Simulation summary

| compound | system | functional | r_rms (ionized orbital, vertical ionization) [Å] |
|---|---|---|---|
| gaseous Nb(SiMe3)Cl4 | name: tetrachloro(trimethylsilyl)niobium | ωB97M-V//ωB97X-D3(BJ) | 2.0 |